Calculated properties

Q: What does r²SCAN shifted to the HSE06 gap with spin–orbit coupling give for LaAuO₂ (P6₃/mmc, hexagonal)?
A: The direct absorption onset at α = 1 μm⁻¹ is 3.63 eV, the calculated absorption onset energy minus bandgap is 0.16 eV, the direct absorption onset at α = 10 μm⁻¹ is 3.86 eV, the direct contribution to the absorption coefficient at 589 nm is 0.00 per μm and the theoretical maximum power conversion efficiency of a 0.5 μm thick solar cell from direct absorption is 0.7 %.

Task: estimate the r²SCAN+rVV10 shifted to the HSE06 gap result for C₁₄H₂₀Br₃IN₂ (C2/c, monoclinic).
Answer: direct absorption onset at α = 1 μm⁻¹ 3.82 eV, calculated absorption onset energy minus bandgap 0.29 eV, direct absorption onset at α = 10 μm⁻¹ 4.43 eV, direct contribution to the absorption coefficient at 589 nm 0.00 per μm and theoretical maximum power conversion efficiency of a 0.5 μm thick solar cell from direct absorption 0.4 %